Computed values

Task: estimate the B3LYP-D4/C-PCM result for the first transition state in the aqueous cleavage of the Si-H bond of Si(OH)3-H by OH⁻ with N(CH3)4⁺ (3 further explicit waters, etchant at 1 mol/L, its parts already together, associative path; at this point: Si-O forms).
Answer: Si-H bond distance (bond to the leaving group) 1.470 Å, abs(ν_imag) 161 cm⁻¹, interatomic distance r(Si-O) for the developing bond 2.411 Å and ∠(incoming group···central atom–leaving group) 78 deg

Task: estimate the B3LYP-D4/C-PCM result for the intermediate in the aqueous cleavage of the Si-H bond of Si(SiH3)3-H (a cluster model of silicon) by HF (6 further explicit waters, etchant at 1 mol/L, associative path; at this point: adduct).
Answer: Si-H bond distance (bond to the leaving group) 1.486 Å, internuclear separation R(Si–F) of the new bond 1.908 Å and angle of the new bond relative to the bond to the leaving group 87 deg

Task: estimate the B3LYP-D4/C-PCM result for the intermediate in the aqueous oxidation of the Si-H bond of SiH2(GeH3)-H (a cluster model of SiGe) by peracetic acid with HF (3 further explicit waters, etchant at 1 mol/L, its parts already together, multistep oxidation; at this point: adduct).
Answer: Si-H bond distance (bond to the leaving group) 1.491 Å, internuclear separation R(Si–O) of the new bond 2.031 Å and angle of the new bond relative to the bond to the leaving group 78 deg

Q: What does B3LYP-D4/C-PCM give for the second intermediate in the aqueous cleavage of the Si-H bond of SiH2(GeH3)-H (a cluster model of SiGe) by OH⁻ with N(CH3)4⁺ (3 further explicit waters, etchant at 1 mol/L, its parts already together, associative path; at this point: with the bond broken and a new group on the center)?
A: The Si-H bond distance (bond to the leaving group) is 3.466 Å, the internuclear separation R(Si–O) of the new bond is 1.646 Å and the angle of the new bond relative to the bond to the leaving group is 37 deg.

Q: What does B3LYP-D4/C-PCM give for the first intermediate in the aqueous cleavage of the Si-H bond of SiH2(NH2)-H (a cluster model of hydrogen-rich nitride or polysilazane) by F⁻ (3 further explicit waters, etchant at 1 mol/L, associative path; at this point: adduct)?
A: The Si-H bond distance (bond to the leaving group) is 1.492 Å, the internuclear separation R(Si–F) of the new bond is 1.969 Å and the angle of the new bond relative to the bond to the leaving group is 84 deg.

Q: What does ωB97X-D3(BJ) give for the reaction of SiHCl3 with CH3SH to form SiCl3SCH3 and H2 in the gas phase?
A: The length of the reacting Si–H bond in the first reactant is 1.47 Å, the Mayer bond order of the first reactant's reacting silicon–hydrogen bond is 0.94, the q(Si) (Hirshfeld, reactant 1) is 0.35 e, the R_H–S (reacting bond in reactant 2) is 1.34 Å and the Mayer bond order in reactant 2 of the H–S bond involved in the reaction is 0.98.

Q: What does B3LYP-D4/C-PCM give for the transition state in the aqueous cleavage of the Si-H bond of SiH(SiH3)2-H (a cluster model of silicon) by HF (1 further explicit water, etchant at 1 mol/L, direct path with no adduct; at this point: Si-F forms, Si-H breaks and H transfer)?
A: The Si-H bond distance (bond to the leaving group) is 1.593 Å, the abs(ν_imag) is 136 cm⁻¹, the interatomic distance r(Si-F) for the developing bond is 1.736 Å and the ∠(incoming group···central atom–leaving group) is 83 deg.